Computed values

With r2SCAN+U+rVV10, we obtain for CoCsAsCl6 in #5 a hole effective mass along [010] of 4.6 m_0, an effective hole mass mh parallel to [10−1] of 5.5 m_0 and a hole eff. mass (13° from [101]) of 8.8 m_0.